Calculated properties

compound & space group & functional & birefringence (extraordinary less ordinary index) \\
\hline
Mg4CdS5 & R3m & GGA-PBEsol & -0.016 \\